First-principles data

When HfZrO4 in I41/a is calculated with rev-vdW-DF2, the energy per atom referenced to the Pc structure is 16.95 meV/atom.